ScPb2NbO6 in Pmm2, #25 | PBEsol (remark: without LO-TO splitting) | top optical phonon 732 cm⁻¹